DFT results

glassy InGaZnO4, O atom (bonded to 1 In, 1 Ga and 1 Zn; 3.28 Å from the defect) at an O vacancy (charge +2; the missing O was bonded to 3 In and 1 Zn; nearest metals In at 2.1 Å, Zn at 2.2 Å, In at 2.4 Å, In at 2.9 Å and Ga at 3.0 Å)
functional: HSE06 on r2SCAN geometries
remark: such values missed their lab check; a learned potential made the glass
¹⁷O quadrupolar coupling constant C_Q: 5.35 MHz